Formula & Symmetry & Case & Functional & Result \\
\hline
Cr2O7As & No. 1 & element: Li & r2SCAN+U & mean binding energy of lithium in the interstices 4.14 eV/atom; V_avg for Li intercalation 4.14 V; ΔV/V_0 on Li insertion -2.6 %; lithium uptake in atoms per formula unit 1; energy above competing phases after full Li insertion 46 meV per atom \\
VAlMgO4 & No. 76 & element: Li & r2SCAN+U & mean binding energy of lithium in the interstices 1.21 eV/atom; V_avg for Li intercalation 1.21 V; ΔV/V_0 on Li insertion 1.3 %; lithium uptake in atoms per formula unit 1; energy above competing phases after full Li insertion 36 meV per atom \\
MnF4 & No. 33 & element: Li & r2SCAN+U & mean binding energy of lithium in the interstices 5.50 eV/atom; V_avg for Li intercalation 5.50 V; ΔV/V_0 on Li insertion 13.9 %; lithium uptake in atoms per formula unit 1; energy above competing phases after full Li insertion -12 meV per atom \\
NbFeMnO6 & No. 146 & element: Li & r2SCANh & mean binding energy of lithium in the interstices 3.44 eV/atom; V_avg for Li intercalation 3.44 V; ΔV/V_0 on Li insertion 2.5 %; theoretical electronic band gap with the voids filled by Li atoms 1.83 eV; mean potential for lithium intercalation 3.44 V \\
CoVO4 & Cmcm & element: Li & r²SCAN & mean binding energy of lithium in the interstices 3.34 eV/atom; V_avg for Li intercalation 3.34 V; ΔV/V_0 on Li insertion 17.0 %; lithium uptake in atoms per formula unit 1; energy above competing phases after full Li insertion 12 meV per atom \\
Cr2O5 & No. 15 & element: Li & r2SCAN+U & mean binding energy of lithium in the interstices 3.91 eV/atom; V_avg for Li intercalation 3.91 V; ΔV/V_0 on Li insertion 1.5 %; lithium uptake in atoms per formula unit 0.5; energy above competing phases after full Li insertion 81 meV per atom \\
α-V2O5 & Pmmn & element: Li & r²SCAN & mean binding energy of lithium in the interstices 3.20 eV/atom; V_avg for Li intercalation 3.20 V; ΔV/V_0 on Li insertion 11.3 %; lithium uptake in atoms per formula unit 1; energy above competing phases after full Li insertion 37 meV per atom \\